Simulation summary

Crystal & Symmetry & Functional & Remark & Enthalpy of mixing ΔH_mix from the Fd-3m end members MgAl2Se4 and MgIn2Se4 [meV/atom] \\
\hline
Mg2AlIn3Se8 & R-3m & r2SCAN+D3(BJ) & doubtful: it includes the strain energy of another functional's geometry & 10.72 \\